Formula, System, Functional, Remark, Result
amorphous SiO2 with 4.1 OH/nm², "reaction [C2H3O2]* + Ru(chd)(CO)3 → [C2H3O2]Ru(chd)(CO)2* + CO (Ru(chd)(CO)3 = tricarbonyl(1,3-cyclohexadiene)ruthenium) at a full inhibitor layer of acetic acid (bound by AcOH + OH* → C2H3O2* + H2O; 3.4 per nm²), 1.45 nm² surface unit cell, gas-phase pressure of 10 Pa", transition-state theory on HSE06-D3(BJ)//r²SCAN+rVV10, "not checked against measurements; from a constrained structure, not a true saddle; one patch of a glass that a learned potential made; the slab has a lower form; with estimated vibrations", "common logarithm of the net per-site reaction rate in s⁻¹ at 150 °C, competition from other reactions ignored -13.9; common logarithm of the net per-site reaction rate in s⁻¹ at 250 °C, competition from other reactions ignored -11.3; common logarithm of the net per-site reaction rate in s⁻¹ at 350 °C, competition from other reactions ignored -9.5"
amorphous InGaZnO4 of low density (5.24 g/cm³), "In atom (bonded to 5 O; 2.44 Å from the defect) at an O vacancy holding two H (charge +2; as one H on metal and a hydroxyl; the missing O was bonded to 2 In and 1 Ga; nearest metals Ga at 1.8 Å, In at 2.3 Å, In at 2.4 Å, Ga at 3.2 Å and In at 3.4 Å)", HSE06 on r²SCAN geometries, "such values missed their lab check, which had only other elements; a learned potential made the glass", indium-115 quadrupolar coupling C_Q 259 MHz